Computed values

At the LDA level, W_{In} in indium mononitride (F-43m, cubic) (1 out of 27) shows a calculated E_LUMO − E_HOMO of 0.000 eV.
At the r2SCAN+rVV10 level, Mn_{Ga} (next to 4 N) in Ga3N2As (P6_3mc, hexagonal) (1 out of 24) (remark: doubtful: the moment doesn't fit the electron count, so bands are partly filled on this k-mesh) shows a calculated E_LUMO − E_HOMO of 0.000 eV.
According to optB86b-vdW, Pd8Ba4SbS15 (Cm, monoclinic) has a calculated E_LUMO − E_HOMO of 0.000 eV.
At the HSE06 level, a neutral Cd vacancy (site 5 of 5) in Cd5HgSeTe5 (P3m1) (36-atom cell) shows a calculated E_LUMO − E_HOMO of 0.000 eV.
At the r2SCAN level, Hf substituting for V in VAl2B2O7 (R32) (1 in 4) (remark: doubtful: the run may have ended in a false, metastable or unconverged electronic or spin state) shows a calculated E_LUMO − E_HOMO of 0.000 eV.
According to HSE06, neutral Ga_{In} (site 5 of 5) in GaIn5NAs5 (P1, triclinic) (calculated in a cell of 24 atoms) has a calculated E_LUMO − E_HOMO of 0.061 eV.
According to r2SCAN-L, Ge_{Bi} (6-fold site) in laitakarite (Bi4Se3) (R-3m, rhombohedral) (1 out of 16) has a calculated E_LUMO − E_HOMO of 0.000 eV.
At the r2SCAN+rVV10 level, Hg_{Ag} (5-fold site) in triclinic disilver dimolybdate (1 out of 8) shows a calculated E_LUMO − E_HOMO of 0.000 eV.
According to PBEsol, Br substituting for Ge in B20 RuGe (P213) (1 in 16) has a calculated E_LUMO − E_HOMO of 0.000 eV.
According to r2SCAN, Bi substituting for Sn (site 6 of 6) in Si7GeSn6 (Imm2) (1 in 12) has a calculated E_LUMO − E_HOMO of 0.000 eV.
At the LDA level, Nb_{Sn} (site 2 of 3) in Sn3HfS8 (Pm, monoclinic) (1 out of 6) shows a calculated E_LUMO − E_HOMO of 0.000 eV.
According to PBEsol, Sn_{Mn} in AlFe2Mn (I4/mmm, tetragonal) (1 out of 8) (remark: doubtful: the moment doesn't fit the electron count, so bands are partly filled on this k-mesh) has a calculated E_LUMO − E_HOMO of 0.000 eV.
At the HSE06 level, CuMn2As2O8 (P-1, triclinic) shows a calculated E_LUMO − E_HOMO of 2.347 eV and a largest atomic spin magnetic moment of 4.593 Bohr magnetons.
According to LDA, a neutral P-on-In antisite (site 3 of 4) in In4AlP2As3 (P1) (30-atom cell) has a calculated E_LUMO − E_HOMO of 0.069 eV.
According to r2SCAN+D3(BJ), In8P5Sb3 (Pm, monoclinic) has a calculated E_LUMO − E_HOMO of 0.000 eV.
According to DD-RSH-CAM, neutral V_{Al} in Al2GaInN4 (I-42m, tetragonal) (calculated in a cell of 32 atoms) has a calculated E_LUMO − E_HOMO of 0.000 eV.